Task: estimate the r2SCAN + spin-orbit coupling + Boltzmann transport with a constant mean free path result for B2 AuZn in Pm-3m (r2SCAN structure) (remark: the same calculation in r2SCAN missed its lab check; the lattice has imaginary phonons at 295 K in one or more functionals).
Answer: normal Hall coefficient at 295 K (low field, negative for n-type conduction) 0.394 ×10⁻¹⁰ m³/C

Task: estimate the r2SCAN + Boltzmann transport with a constant relaxation time result for LiIrIn₂ in Fm3̄m (after r2SCAN structural relaxation) (remark: this method missed its lab check on Hall coefficients for a constant mean free path).
Answer: normal Hall coefficient at 295 K (low field, negative for n-type conduction) 1.36 ×10⁻¹⁰ m³/C

Task: estimate the PBEsol + Boltzmann transport with a constant relaxation time result for BaIrP in P2₁3 (after r2SCAN structural relaxation) (remark: the same calculation in r2SCAN missed its lab check on Hall coefficients for a constant mean free path).
Answer: normal Hall coefficient at 295 K (low field, negative for n-type conduction) 12.9 ×10⁻¹⁰ m³/C

Q: What does PBEsol + Boltzmann transport with a constant relaxation time give for alpha-tantalum hemicarbide (after r2SCAN structural relaxation) (remark: the same calculation in r2SCAN missed its lab check on Hall coefficients for a constant mean free path)?
A: The low-field Hall coefficient R_0 for H ∥ a at T = 295 K is -28.0 ×10⁻¹⁰ m³/C, the ordinary weak-field Hall coefficient at 295 K with the field along the c axis (negative for electron-like carriers) is -19.3 ×10⁻¹⁰ m³/C and the ordinary ⟨R_H⟩ (295 K, B → 0, orientation average) is -25.1 ×10⁻¹⁰ m³/C.

Task: estimate the LAK + Boltzmann transport with a constant mean free path result for ScCu₂ in I4/mmm (after r2SCAN structural relaxation) (remark: the same calculation in r2SCAN missed its lab check).
Answer: low-field Hall coefficient R_0 for H ∥ a at T = 295 K -1.49 ×10⁻¹⁰ m³/C, ordinary weak-field Hall coefficient at 295 K with the field along the c axis (negative for electron-like carriers) 2.58 ×10⁻¹⁰ m³/C and ordinary ⟨R_H⟩ (295 K, B → 0, orientation average) -0.132 ×10⁻¹⁰ m³/C

Q: What does LAK + Boltzmann transport with a constant relaxation time give for Hf₂Be₁₇ in R3̄m (after r2SCAN structural relaxation) (remark: the same calculation in r2SCAN missed its lab check on Hall coefficients for a constant mean free path)?
A: The low-field Hall coefficient R_0 for H ∥ a at T = 295 K is 3.35 ×10⁻¹⁰ m³/C, the ordinary weak-field Hall coefficient at 295 K with the field along the c axis (negative for electron-like carriers) is 2.13 ×10⁻¹⁰ m³/C and the ordinary ⟨R_H⟩ (295 K, B → 0, orientation average) is 2.94 ×10⁻¹⁰ m³/C.

Q: What does r2SCAN + spin-orbit coupling + Boltzmann transport with a constant mean free path give for Zr₂PbC MAX phase (after r2SCAN structural relaxation) (remark: the same calculation in r2SCAN missed its lab check; so anisotropic that a polycrystal's value can lie far from the mean)?
A: The low-field Hall coefficient R_0 for H ∥ a at T = 295 K is -4.98 ×10⁻¹⁰ m³/C, the ordinary weak-field Hall coefficient at 295 K with the field along the c axis (negative for electron-like carriers) is -2.14 ×10⁻¹⁰ m³/C and the ordinary ⟨R_H⟩ (295 K, B → 0, orientation average) is -4.03 ×10⁻¹⁰ m³/C.

Task: estimate the LAK + Boltzmann transport with a constant relaxation time result for low-temperature Ni₃Sn₂ (relaxed using the r2SCAN functional, b the shortest axis and c the longest) (remark: the same calculation in r2SCAN missed its lab check on Hall coefficients for a constant mean free path).
Answer: low-field Hall coefficient R_0 for H ∥ a at T = 295 K 1.60 ×10⁻¹⁰ m³/C, low-field Hall coefficient R_0 for H ∥ b at T = 295 K 3.62 ×10⁻¹⁰ m³/C, ordinary weak-field Hall coefficient at 295 K with the field along the c axis (negative for electron-like carriers) -1.08 ×10⁻¹⁰ m³/C and ordinary ⟨R_H⟩ (295 K, B → 0, orientation average) 1.38 ×10⁻¹⁰ m³/C

Q: What does r2SCAN + spin-orbit coupling + Boltzmann transport with a constant relaxation time give for Y3Zn11 in Immm (r2SCAN structure, axes a < b < c) (remark: the same calculation in r2SCAN missed its lab check on Hall coefficients for a constant mean free path; a component's sign depends on the scattering that is assumed)?
A: The low-field Hall coefficient R_0 for H ∥ a at T = 295 K is 1.29 ×10⁻¹⁰ m³/C, the low-field Hall coefficient R_0 for H ∥ b at T = 295 K is -0.257 ×10⁻¹⁰ m³/C, the ordinary weak-field Hall coefficient at 295 K with the field along the c axis (negative for electron-like carriers) is 1.78 ×10⁻¹⁰ m³/C and the ordinary ⟨R_H⟩ (295 K, B → 0, orientation average) is 0.939 ×10⁻¹⁰ m³/C.

Q: What does PBEsol + Boltzmann transport with a constant mean free path give for Ru₂Si in Pnma (relaxed using the r2SCAN functional, b the shortest axis and c the longest) (remark: the same calculation in r2SCAN missed its lab check; a component's sign depends on the scattering that is assumed)?
A: The low-field Hall coefficient R_0 for H ∥ a at T = 295 K is 1.86 ×10⁻¹⁰ m³/C, the low-field Hall coefficient R_0 for H ∥ b at T = 295 K is 1.37 ×10⁻¹⁰ m³/C, the ordinary weak-field Hall coefficient at 295 K with the field along the c axis (negative for electron-like carriers) is -0.372 ×10⁻¹⁰ m³/C and the ordinary ⟨R_H⟩ (295 K, B → 0, orientation average) is 0.952 ×10⁻¹⁰ m³/C.

Task: estimate the r2SCAN + Boltzmann transport with a constant relaxation time result for Rh₂Al₉ in P2₁/c (crystal structure from r²SCAN, cell edges a, b, c in order of increasing length) (remark: this method missed its lab check on Hall coefficients for a constant mean free path).
Answer: ordinary ⟨R_H⟩ (295 K, B → 0, orientation average) 2.53 ×10⁻¹⁰ m³/C

Q: What does HSE06 + Boltzmann transport with a constant relaxation time give for Cu3Au-type TiPt₃ (after r2SCAN structural relaxation) (remark: the same calculation in r2SCAN missed its lab check on Hall coefficients for a constant mean free path; the mean Hall coefficient's sign depends on the scattering that is assumed; may not be converged)?
A: The normal Hall coefficient at 295 K (low field, negative for n-type conduction) is 9.51 ×10⁻¹⁰ m³/C.

Task: estimate the HSE06 + Boltzmann transport with a constant mean free path result for Sc₂Pt₃Si₂ in Pbam (r2SCAN-optimized geometry with lattice parameters c < a < b) (remark: the same calculation in r2SCAN missed its lab check; the mean Hall coefficient's sign depends on the scattering that is assumed; so anisotropic that a polycrystal's value can lie far from the mean).
Answer: low-field Hall coefficient R_0 for H ∥ a at T = 295 K 37.0 ×10⁻¹⁰ m³/C, low-field Hall coefficient R_0 for H ∥ b at T = 295 K -19.5 ×10⁻¹⁰ m³/C, ordinary weak-field Hall coefficient at 295 K with the field along the c axis (negative for electron-like carriers) -1.09 ×10⁻¹⁰ m³/C and ordinary ⟨R_H⟩ (295 K, B → 0, orientation average) 5.46 ×10⁻¹⁰ m³/C

Q: What does LAK + Boltzmann transport with a constant mean free path give for YPdTl in P6̄2m (after r2SCAN structural relaxation) (remark: the same calculation in r2SCAN missed its lab check; a component's sign depends on the scattering that is assumed; so anisotropic that a polycrystal's value can lie far from the mean)?
A: The low-field Hall coefficient R_0 for H ∥ a at T = 295 K is -0.553 ×10⁻¹⁰ m³/C, the ordinary weak-field Hall coefficient at 295 K with the field along the c axis (negative for electron-like carriers) is 11.6 ×10⁻¹⁰ m³/C and the ordinary ⟨R_H⟩ (295 K, B → 0, orientation average) is 3.51 ×10⁻¹⁰ m³/C.

Q: What does HSE06 + Boltzmann transport with a constant mean free path give for Na3AgIn2 in Fd-3m (r2SCAN structure) (remark: the same calculation in r2SCAN missed its lab check; may not be converged)?
A: The normal Hall coefficient at 295 K (low field, negative for n-type conduction) is 6.77 ×10⁻¹⁰ m³/C.

Q: What does HSE06 + Boltzmann transport with a constant mean free path give for HgCd₂ in I4/mmm (after r2SCAN structural relaxation) (remark: the same calculation in r2SCAN missed its lab check; the mean Hall coefficient's sign depends on the scattering that is assumed)?
A: The low-field Hall coefficient R_0 for H ∥ a at T = 295 K is 0.886 ×10⁻¹⁰ m³/C, the ordinary weak-field Hall coefficient at 295 K with the field along the c axis (negative for electron-like carriers) is -0.197 ×10⁻¹⁰ m³/C and the ordinary ⟨R_H⟩ (295 K, B → 0, orientation average) is 0.525 ×10⁻¹⁰ m³/C.

Task: estimate the r2SCAN + Boltzmann transport with a constant relaxation time result for ZrPtAl in P-62m (r2SCAN structure) (remark: this method missed its lab check on Hall coefficients for a constant mean free path; so anisotropic that a polycrystal's value can lie far from the mean).
Answer: low-field Hall coefficient R_0 for H ∥ a at T = 295 K 5.46 ×10⁻¹⁰ m³/C, ordinary weak-field Hall coefficient at 295 K with the field along the c axis (negative for electron-like carriers) 14.6 ×10⁻¹⁰ m³/C and ordinary ⟨R_H⟩ (295 K, B → 0, orientation average) 8.51 ×10⁻¹⁰ m³/C

Task: estimate the HSE06 + Boltzmann transport with a constant relaxation time result for YCd₃ in Fm3̄m (after r2SCAN structural relaxation) (remark: the same calculation in r2SCAN missed its lab check on Hall coefficients for a constant mean free path).
Answer: normal Hall coefficient at 295 K (low field, negative for n-type conduction) -3.94 ×10⁻¹⁰ m³/C

Task: estimate the r2SCAN + spin-orbit coupling + Boltzmann transport with a constant relaxation time result for C14 LaOs₂ (after r2SCAN structural relaxation) (remark: the same calculation in r2SCAN missed its lab check on Hall coefficients for a constant mean free path; a component's sign depends on the scattering that is assumed).
Answer: low-field Hall coefficient R_0 for H ∥ a at T = 295 K -0.312 ×10⁻¹⁰ m³/C, ordinary weak-field Hall coefficient at 295 K with the field along the c axis (negative for electron-like carriers) -5.71 ×10⁻¹⁰ m³/C and ordinary ⟨R_H⟩ (295 K, B → 0, orientation average) -2.11 ×10⁻¹⁰ m³/C

Q: What does LAK + Boltzmann transport with a constant mean free path give for La₇Os₄C₉ in C2/m (relaxed using the r2SCAN functional, b the shortest axis and a the longest) (remark: the same calculation in r2SCAN missed its lab check)?
A: The ordinary ⟨R_H⟩ (295 K, B → 0, orientation average) is 9.24 ×10⁻¹⁰ m³/C.

Task: estimate the LAK + Boltzmann transport with a constant mean free path result for HfNiSi in Pnma (relaxed using the r2SCAN functional, b the shortest axis and c the longest) (remark: the same calculation in r2SCAN missed its lab check; a component's sign depends on the scattering that is assumed).
Answer: low-field Hall coefficient R_0 for H ∥ a at T = 295 K -188 ×10⁻¹⁰ m³/C, low-field Hall coefficient R_0 for H ∥ b at T = 295 K 13.1 ×10⁻¹⁰ m³/C, ordinary weak-field Hall coefficient at 295 K with the field along the c axis (negative for electron-like carriers) 68.1 ×10⁻¹⁰ m³/C and ordinary ⟨R_H⟩ (295 K, B → 0, orientation average) -35.6 ×10⁻¹⁰ m³/C

Q: What does LAK + Boltzmann transport with a constant mean free path give for YAg₂ in I4/mmm (after r2SCAN structural relaxation) (remark: the same calculation in r2SCAN missed its lab check)?
A: The low-field Hall coefficient R_0 for H ∥ a at T = 295 K is -2.44 ×10⁻¹⁰ m³/C, the ordinary weak-field Hall coefficient at 295 K with the field along the c axis (negative for electron-like carriers) is 3.26 ×10⁻¹⁰ m³/C and the ordinary ⟨R_H⟩ (295 K, B → 0, orientation average) is -0.537 ×10⁻¹⁰ m³/C.

Task: estimate the HSE06 + Boltzmann transport with a constant mean free path result for Nb5GaSn2 in I4/mcm (r2SCAN structure) (remark: the same calculation in r2SCAN missed its lab check).
Answer: low-field Hall coefficient R_0 for H ∥ a at T = 295 K 1.13 ×10⁻¹⁰ m³/C, ordinary weak-field Hall coefficient at 295 K with the field along the c axis (negative for electron-like carriers) -7.03 ×10⁻¹⁰ m³/C and ordinary ⟨R_H⟩ (295 K, B → 0, orientation average) -1.59 ×10⁻¹⁰ m³/C

Q: What does HSE06 + Boltzmann transport with a constant mean free path give for LaIr₃B₂ in P6/mmm (after r2SCAN structural relaxation) (remark: the same calculation in r2SCAN missed its lab check; so anisotropic that a polycrystal's value can lie far from the mean)?
A: The low-field Hall coefficient R_0 for H ∥ a at T = 295 K is 1.58 ×10⁻¹⁰ m³/C, the ordinary weak-field Hall coefficient at 295 K with the field along the c axis (negative for electron-like carriers) is 3.52 ×10⁻¹⁰ m³/C and the ordinary ⟨R_H⟩ (295 K, B → 0, orientation average) is 2.23 ×10⁻¹⁰ m³/C.